First-principles data

compound, symmetry, system, functional, remark, result
BaMgAsH (11-20) surface, "P3m1, no. 156", slab thickness = 6.8 Å, r2SCAN, -, electron affinity 2.21 eV
Cs2Li4AsSb, "Pmm2, no. 25", "Pb substituting for Li (next to 1 As, 3 Li and 2 Sb), 1 out of 16", optB88-vdW, doubtful: it includes the strain energy of another functional's geometry, substitution energy 1.59 eV
NbMo3Se6Te2, "P1, no. 1", "As substituting for Te (next to 1 Mo and 2 Nb), 1 out of 4", HSE12s, "doubtful: the average over energy may be far from the value at the Fermi level itself, and can even change the other way", density of states within about 0.4 eV of the Fermi level 0.204 states/eV per atom
ZrTaIr6, "P4/mmm, no. 123", -, r2SCAN+SOC, -, density of states within about 0.4 eV of the Fermi level 0.522 states/eV per atom
Ag6Al (0001) surface, "R-3, no. 148", slab thickness = 9.3 Å, HSE06, -, theoretical band gap 0.00 eV
SrPdSi (001) surface, "P213, no. 198", slab thickness = 9.7 Å, SCAN+rVV10, -, theoretical band gap 0.00 eV
Cd4S3Se (010) surface, "Pmn21, no. 31", slab thickness = 14.4 Å, HSE06, -, theoretical smallest direct gap 2.147 eV
TiMo2 (10-11) surface, "P-3m1, no. 164", slab thickness = 8.9 Å, r2SCAN, -, theoretical band gap 0.00 eV